{"formula": "Li₂V₃SbO₈", "sg": "R3̄m", "xc": "r²SCAN+U", "energy separation to the next valence band of the same spin [eV]": 0.00}